Calculated properties

| Crystal | Space group | Functional | Remark | Energy relative to the composition-weighted average of ScZr$_2$NbC$_4$ and ScTi$_2$NbC$_4$ in their Imma forms [meV/atom] |
|---|---|---|---|---|
| ScZrTiNbC$_4$ | Imma, orthorhombic | mBEEF | doubtful: it includes the strain energy of another functional's geometry | 38.88 |